DFT results

amorphous HfO2 with 6.7 OH per nm², carrying the product of O-H* + RuCpEt(CO)2 → O-RuEt(CO)2* + CpH, reaction RuEt(CO)2* + H2 → RuH(CO)2* + C2H6, 1.19 nm² supercell by ωB97M-V//r²SCAN+rVV10 (remark: not checked against measurements; one patch of a glass that a learned potential made; the precursor's own reaction is doubtful) => transition-state energy (relative to the separated reactants) 0.35 eV, largest barrier from a minimum on the path itself 0.37 eV, reaction energy (from the separated reactants to the adsorbed products) -0.85 eV, reaction energy (from the separated reactants to the separated products) -0.83 eV
a-SiO2 with a surface OH coverage of 4.1 per nm², reaction [C2H3O2]* + CoCp(CO)2 → [C2H3O2]Co(C5H5)(CO)* + CO (CoCp(CO)2 = dicarbonyl(cyclopentadienyl)cobalt) at a full inhibitor layer of acetic acid (bound by AcOH + OH* → C2H3O2* + H2O; 3.4 per nm²), 1.45 nm² supercell by rev-vdW-DF2//r²SCAN+rVV10 (remark: not checked against measurements; an unconfirmed saddle; one patch of a glass that a learned potential made; the slab has a lower form) => transition-state energy (relative to the separated reactants) 1.38 eV, activation barrier (from the adsorbed state) 1.94 eV
bare (0001) face of ruthenium, reaction Hf(NMe2)4 → C8H23HfN4* + H* (by C-H scission; Hf(NMe2)4 = tetrakis(dimethylamido)hafnium) at a full inhibitor layer of 1-octanethiol (bound by OctSH → C8H17S* + ½ H2; 5.7 per nm²), less one molecule per cell,, 1.57 nm² supercell by rev-vdW-DF2//r²SCAN+rVV10 (remark: not checked against measurements; from a constrained structure, not a true saddle; the reference layer relaxed to a lower form) => transition-state energy (relative to the separated reactants) 2.91 eV, activation barrier (from the adsorbed state) 3.46 eV, shift of the transition-state energy by the inhibitor (inhibited less uninhibited surface, each at its best site) 5.74 eV
pristine TiN(100), reaction C3H7O* + H2 → iPrOH + H* at a full inhibitor layer of isopropanol (bound by iPrOH → C3H7O* + ½ H2; 5.0 per nm²), 1.78 nm² supercell by RPBE//r²SCAN+rVV10 (remark: r2SCAN+rVV10 missed its lab check on layers' densities and losses; the reference surface relaxed to a lower form) => transition-state energy (relative to the separated reactants) 0.76 eV, largest barrier from a minimum on the path itself 0.38 eV, reaction energy (from the separated reactants to the adsorbed products) 0.71 eV, reaction energy (from the separated reactants to the separated products) -0.31 eV, desorption energy of the gaseous product -1.02 eV
bare (110) face of tungsten, reaction [C2H3O2]* + WF6 → F* + [C2H3O2]WF5* at a full inhibitor layer of acetic acid (bound by AcOH → C2H3O2* + ½ H2; 7.4 per nm²), 1.48 nm² supercell by rev-vdW-DF2//r²SCAN+rVV10 (remark: not checked against measurements; a higher saddle may lie on the way; its electronic state is in doubt) => transition-state energy (relative to the separated reactants) 2.60 eV
OH-covered wurtzite CoO(0001) (5.7 bridging OH/nm²) as a model for the native oxide on Co, reaction O-[C6H11]* + HfCl4 → O-HfCl3* + [C6H11]Cl at a full inhibitor layer of 3-hexyne (bound by hexyne + H* → C6H11*; 2.8 per nm²), 1.40 nm² supercell by optB88-vdW//r²SCAN+rVV10 (remark: not checked against measurements; from a constrained structure, not a true saddle; this method nearly closes the oxide's gap) => transition-state energy (relative to the separated reactants) 2.44 eV, activation barrier (from the adsorbed state) 2.92 eV
bare (111) face of copper, reaction [C2H4S2]H* + HfCl4 → [C2H4S2]HfCl3* + HCl at a full inhibitor layer of 1,2-ethanedithiol (bound by ethanedithiol → C2H5S2* + ½ H2; 6.1 per nm²), 1.48 nm² supercell by rev-vdW-DF2//r²SCAN+rVV10 (remark: not checked against measurements; an unconfirmed saddle) => transition-state energy (relative to the separated reactants) 0.22 eV, activation barrier (from the adsorbed state) 0.86 eV
bare Mo(110), reaction [C4H9S]* + Si(NCO)4 → NCO* + [C4H9S]Si(NCO)3 at a full inhibitor layer of butanethiol (bound by BuSH → C4H9S* + ½ H2; 5.9 per nm²), 1.54 nm² cell by optB88-vdW//r²SCAN+rVV10 (remark: not checked against measurements; the top may be a constrained point on the way into the layer) => transition-state energy (relative to the separated reactants) 2.24 eV